First-principles data

At the transition-state theory on PBEsol level, a single Ni adatom at an A step (with a square microfacet) of Pd(111) (remark: the same calculation in r2SCAN+rVV10 missed its lab check on barriers) shows a Γ_hop per path on the terrace at 25 °C of 1.2e+10 s⁻¹, a Γ_hop per path on the terrace at 100 °C of 3.6e+10 s⁻¹ and a Γ_hop per path on the terrace at 250 °C of 1.2e+11 s⁻¹.

According to DD-PBE0 on HSE06 geometries, a chlorine-on-oxygen substitution adjacent to a vacancy on the oxygen sublattice (Cl_O–V_O) in monoclinic zirconium oxide (P21/c) (charge 0, spin 1/2, on the O site with 3 Zr at a mean 2.09 Å and the O site with 3 Zr at a mean 2.09 Å, about C1 symmetry, nucleus: Zr with 7 O at 2.06 to 2.25 Å, 3.36 Å from the atom with the most spin) (remark: hardly checked against measurements for such a metal; the orbital term is left out, and may be large; the isotropic part lacks core polarization) has an axial hyperfine parameter b of ⁹¹Zr (defined by A∥ = a + 2b) of 0.70 MHz.

According to HSE06+D3(BJ), an O vacancy near the interface of amorphous Al2O3 on monolayer MoS2 (2.1 Å into the amorphous Al2O3 from interface 1, at a site bonded to 3 Al) (remark: one site in one model; one charge is only metastable; a nearby site is lower; a lower state of another sort isn't counted; includes a wider rearrangement of the stack; not converged with the cell's size; an unsure charge correction; a lower structure may be missing; this method missed its lab check; includes rebonding) has a configuration coordinate displacement ΔQ for the +2/0 transition of 21.3 amu^½ Å.

At the HSE06 level, an yttrium-on-hafnium substitution adjacent to a hydrogen interstitial (Y_Hf–H_i) in ordered Hf0.5Zr0.5O2 (Pc) (an ordered alloy, in its lowest form at each charge) (remark: not checked against measurements) shows a thermodynamic transition level ε(0/-2) relative to the valence band maximum at a hydrostatic volumetric strain of -1.5% of 4.050 eV, a thermodynamic transition level ε(0/-2) relative to the valence band maximum at a hydrostatic volumetric strain of +1.5% of 4.019 eV, a CTL (0/-2) referenced to the valence band edge, -2% in-plane biaxial strain on (001) of 3.969 eV, a CTL (0/-2) referenced to the valence band edge, +2% in-plane biaxial strain on (001) of 4.075 eV, a CTL (0/-2) referenced to the valence band edge at -1% strain, uniaxial loading along [100] of 3.997 eV and a CTL (0/-2) referenced to the valence band edge at +1% strain, uniaxial loading along [100] of 4.061 eV.

At the r2SCAN+rVV10 level, adsorbed Nb cluster of size n = 2 on Pt(111) (lowest form found, unreacted with the surface) (remark: this method missed its lab check; the program warned about an electronic state) shows an energy per atom to break the cluster up completely into isolated adatoms on the surface of -0.47 eV, a detachment energy of one atom to an isolated adatom of -0.94 eV, an energy per atom relative to the bulk metal of 0.23 eV and a binding energy per atom relative to free atoms (positive = bound) of 6.54 eV.

At the HSE06 on r2SCAN+rVV10 geometries level, polar orthorhombic (Pca21) ZrO2 with La on 6.25% of the cation sites and compensating vacancies on 1.56% of the O sites (clamped to the polar phase's (111) plane at -2% biaxial strain, in its own lowest orientation, one quasi-random Zr30La2O63 cell) (remark: not checked against measurements) shows an energy above the polar Pca2_1 film of -0.7 meV per formula unit.

At the HSE06-D3(BJ) level, the band of the O-H stretch of hydrogen-bonded OH bonded to Si (one mode per cell) at the reacting site before the step O-HfCl3* + H2Se → O-HfCl2(SeH)* + HCl (earlier: HfCl4 binds at O-H and loses Cl as HCl) on hydroxylated α-cristobalite SiO2(101) (single silanols, 4.9 OH/nm²) (1.6 nm² cell) (remark: not checked against measurements) shows a surface-normal component of the infrared intensity per cell of 130 km/mol.

According to transition-state theory on r2SCAN+rVV10, the reaction Ga(CH3)2* + H* → GaCH3* + CH4(g) (elimination from an adsorbed fragment; the group's CH3 leaves with the other site's H, and its Ga atom bonds to that site) at the two atoms of one dimer (Si-Ga(CH3)2 and Si-H) on otherwise H-terminated Si(001)-(2×1) (2.36 nm² cell) (remark: not checked against measurements) has a base-10 logarithm of the rate constant in s⁻¹ for crossing the activation barrier at 400 °C of -1.2, a base-10 logarithm of the rate constant in s⁻¹ for crossing the activation barrier at 600 °C of 2.0, a base-10 logarithm of the rate constant in s⁻¹ for crossing the activation barrier at 800 °C of 4.0 and a base-10 logarithm of the rate constant in s⁻¹ for crossing the activation barrier at 1000 °C of 5.4.